First-principles data

| formula | system | functional | remark | E<sub>m</sub>(Mn_Cu–V_Cu) along [-101] [eV] | E<sub>m</sub>(Mn_Cu–V_Cu) along [1-21] [eV] |
|---|---|---|---|---|---|
| Mn interface diffusion at the Cu(111) ∥ α-Al<sub>2</sub>O<sub>3</sub>(0001) CSL interface (O-terminated) | 13:4 coincidence cell, rotation angle 13.9°, Al<sub>2</sub>O<sub>3</sub> strained by -4.2% and -4.2% | PBEsol | the same calculation in r2SCAN missed its lab check; an idealized interface; metastable, as the host can rebuild around the defect | 1.14 | 1.14 |